Within HSEsol, InGa3P4 [P3m1] (-1% biaxial strain in the (10-10) plane) is found to have a calculated band gap of 1.6 eV.
the yttrium lutetium zinc nitride Y$_{3}$Lu$_{3}$Zn$_{2}$N$_{2}$ [R-3m] was studied in PET-OMat-S (machine-learned potential), where its lowest optical phonon at the zone centre (negative if imaginary) equals -57.33 cm⁻¹.
Within DFT-LDA, the nickel phosphide Ni$_{3}$P$_{2}$ [P4/mbm] (under 6 GPa pressure) is found to have a density of states within about 0.2 eV of the Fermi level of 0.258 states/eV per atom.
Within evGW0@r2SCAN, C$_{14}$H$_{14}$Cl$_{2}$N$_{2}$OZn [P-1] is found to have a calculated band gap of 4.3 eV.
Within MACE-MPA-0 (machine-learned potential), the cesium sodium hafnium sulfide Cs$_{2}$Na$_{2}$HfS$_{4}$ [C222] is found to have a formation energy of -1.4 eV per atom.
intermetallic TaRhNi$_{4}$ [F-43m] (-2% (111) biaxial strain) was studied in HSE06 hybrid DFT, where its calculated band gap equals 0.0 eV.
Ni2BrCl3 [P-1] (P-1 order with 43% unlike pairs) was studied in r2SCAN meta-GGA (remark: doubtful: it includes the strain energy of another functional's geometry), where its formation energy equals -0.6 eV per atom.
Within DFT-LDA, MgGe$_{2}$O$_{5}$ [Cmcm] is found to have a hole mass (harmonic mean over directions) of 2.157 m_e.
Within HSE06 hybrid DFT, intermetallic Hf$_{5}$Mn$_{4}$Cu [P4/mmm] is found to have a calculated band gap of 0.0 eV.
AgNCO [Cmcm] was studied in optB86b-vdW+U, where its calculated smallest direct gap equals 2.148 eV.
TiPtS$_{3}$Se [Pm] was studied in rev-vdW-DF2 (remark: doubtful: the gap is so narrow that the bands may be inverted), where its mean electron effective mass equals 0.58 electron masses.
the magnesium zinc aluminum selenide MgZnAl$_{4}$Se$_{8}$ [R3m] was studied in r2SCAN meta-GGA, where its formation energy equals -1.0 eV per atom.
manganese tetraboride [Pnnm] (ε_[001] = -1.5%, uniaxial) was studied in r2SCAN meta-GGA, where its density of states within about 0.2 eV of the Fermi level equals 0.140 states/eV per atom, its spin polarisation near the Fermi level equals 11.22 % and its largest spin moment on one atom equals 0.734 μB.
MnTiF6 [R-3] was studied in r2SCAN meta-GGA, where its volume equals 14 Å³ per atom.
Within r2SCAN meta-GGA, the sodium indium gallium selenide Na$_{2}$InGaSe$_{4}$ [I-4] is found to have an elastic constant C13 of 26.84 GPa, an elastic constant C33 of 24.85 GPa, an elastic constant C44 of 16.45 GPa, a Poisson's ratio (Hill average) of 0.361, a longitudinal speed of sound in a polycrystal of 3.186 km/s and a transverse speed of sound in a polycrystal of 1.487 km/s.
Within HSE06+D3(BJ), C4H12F2CuN20 [P4nc] (remark: without LO-TO splitting) is found to have a highest zone-center phonon frequency of 3601 cm⁻¹.